Simulation summary

Crystal, Space group, Case, Functional, Remark, Result
bare AlN(10-10) surface, -, "C atom (bonded to 2 H, C and Ga, and to Al of the surface) of intact adsorbed GaEt3, at a coverage of 1.08/nm²", PBEsol ΔSCF on r²SCAN+rVV10 geometries, "not checked against measurements; at best metastable, as a reacted form is lower", "core-level C 1s binding-energy shift (relative to C bonded to 2 H, C and Ga in gaseous GaEt3) -0.46 eV"
additional Cl atom in a-Ti42C17N41, -, "no ZPVE, mean of per-cell values", RPBE on rescaled r²SCAN geometries, "not checked against measurements; a site's energy may be too low, if the glass itself settled; a most stable site has a host atom moved to another place, and a lower one may have been missed; a learned potential made the glass", "solution energy at the most stable site (per atom, from Cl2 gas) -0.85 eV"
reactant complex of the gas-phase oxidative addition Rh(EtCp) + H2S → RhH(EtCp)(SH), -, 2S+1 = 3, PW6B95-D3(BJ)//ωB97X-D3(BJ), not checked against measurements, enthalpy at 298 K relative to the separated reactants -98.9 kJ/mol
wurtzite ZnO, P63mc, "Li on Zn's site next to N on O's site, charge -1, spin 1/2, about C3v symmetry, nucleus: Zn with 1 N at 1.93 Å and 3 O at 1.98 to 2.02 Å, 1.93 Å from the atom with the most spin, mean of 3 alike", DD-PBE0 on HSE06 geometries, -, quadrupole coupling eQVzz/h of ⁶⁷Zn -18.8 MHz; net spin on the atom (in its Voronoi cell) 0.013 electrons
h-BN, P6_3/mmc, "(C_B + C_N) complex, at the measured lattice, charge -1, C2v symmetry, atom: one of the defect's two C, with 1 C and 2 N as neighbours", DFT (r2SCAN), -, "on-site force constant (stiffest axis, with all other atoms held) 62.6 eV/Å²; on-site force constant (middle axis, with all other atoms held) 50.1 eV/Å²; on-site force constant (softest axis, with all other atoms held) 4.76 eV/Å²"
gaseous SiF2(SH), -, name: difluoro(sulfanyl)silicon, G0W0@ωB97X-D3(BJ)//ωB97X-D3(BJ), not checked against measurements, "binding energy of occupied level 7 (counted from the highest, with levels of like energy grouped) 15.0 eV; binding energy of occupied level 8 (counted from the highest, with levels of like energy grouped) 15.8 eV; binding energy of occupied level 9 (counted from the highest, with levels of like energy grouped) 16.2 eV; binding energy of occupied level 10 (counted from the highest, with levels of like energy grouped) 16.8 eV; binding energy of occupied level 11 (counted from the highest, with levels of like energy grouped) 17.0 eV; binding energy of occupied level 12 (counted from the highest, with levels of like energy grouped) 17.0 eV"
WF6 adsorbed on bare amorphous Al2O3, -, "coverage 0.90 per nm², intact", RPBE-D3//r²SCAN+rVV10, "not checked against measurements; partly dissociated, with a bond stretched by over 18%; one small patch, and a learned potential made the glass; at best metastable, as a reacted form is lower in r2SCAN+rVV10", adsorption energy (negative if bound) -1.71 eV
amorphous GaZnO_x (Ga/Zn = 1/2), -, "Ga atom (bonded to 4 O at 1.81 to 1.86 Å), quenched, defect-free, sample ID 3", DFT (r2SCAN), such values missed their lab check; a learned potential made the glass, quadrupole coupling C_Q of ⁷¹Ga -13.4 MHz; field-gradient asymmetry η 0.87